- H impurity at the fcc Ir Σ9 (221)[1-10] symmetric tilt GB, at interstitial sites, 1.13 atoms nm⁻² of solute: LAK + Landauer transport (remark: the same calculation in r2SCAN missed its lab check on pure metals' clean boundaries; may not be converged) specific resistance added to the clean boundary's 0.014 fΩ m², specific resistance 0.688 fΩ m², mean electron reflection probability 57.0 %, Landauer conductance per area 0.8277 ×10¹⁵ S/m²
- Sn at the Σ5 (310)[001] symmetric tilt grain boundary in bcc W, replacing W, 3.15 solute atoms per nm²: LAK + Landauer transport (remark: the same calculation in r2SCAN missed its lab check on pure metals' clean boundaries; may not be converged) specific resistance added to the clean boundary's 0.8 fΩ m², specific resistance 2.08 fΩ m², mean electron reflection probability 61.5 %, Landauer conductance per area 0.2950 ×10¹⁵ S/m²